TaFe4In (F-43m) by rMS-RPBEl -> density of states within about 0.4 eV of the Fermi level 0.633 states/eV per atom, spin polarisation near the Fermi level 0.13 %, largest spin moment on one atom 1.944 μB
tritin tetroxide (Sn3O4) (P2_1/c), Pt_Sn defect (6-fold site), 1 of 12 replaced by rVV10 -> substitution energy 3.5 eV
Sc8Ag4Zn3Cd (Fmm2) by PBEsol -> energy of formation -0.3 eV per atom
YPdAs (P63mc), (11-20) surface, 4.3 Å film by PBEsol -> surface energy 1.3 J/m²
Sc4BBi2 (I4/mmm), (001) surface, 15.0 Å film by PBEsol -> calculated band gap 0.0 eV
Ca4Sb2N (I4/mmm), (100) surface, 11.8 Å film by HSE06 -> density of states within about 0.2 eV of the Fermi level 0.430 states/eV per atom
LiTiSi2O6 clinopyroxene (C2/c), (001)-oriented surface, 5.0 Å thin film by r2SCAN -> electron affinity 4.5 eV
Zn3S2Se (P31m), Sb_Zn defect (next to 4 S), 16.7% Sb doping by MVS -> calculated gap between filled and empty levels 0.000 eV